Calculated properties

At the PBE level, RbCuMn3S4 [No. 46] shows a formation energy of -0.74 eV per atom.